Computed values

At the RPBE//rev-vdW-DF2 level, surface decomposition of SiBrI3* to SiBrI2* + I* on the Si termination of TiSi2(111) in the C54 phase (remark: the reactant is unbound in this method, so this means little) shows a reaction barrier measured from the adsorbed reactant of 0.27 eV.